Computed values

## a-InGaZnO4 model prepared by cooling at 3 K/ps, O atom (bonded to 1 Ga and 2 Zn; to 1 In, 1 Ga and 2 Zn without the defect; 3.56 Å from the defect) at an O vacancy holding one H (charge -1; as H on metal; the missing O was bonded to 2 In, 1 Ga and 1 Zn; nearest metals Zn at 1.7 Å, Ga at 1.7 Å, In at 2.0 Å, In at 2.3 Å and Zn at 3.2 Å)
DFT-r2SCAN results
remark: such values missed their lab check; a learned potential made the glass; it may ionize in a larger cell; metals trap two of the electrons, and in HSE06 such forms are almost never as stable as charge +1
¹⁷O quadrupole coupling constant (C_Q): 3.84 MHz
electric field gradient asymmetry parameter: 0.72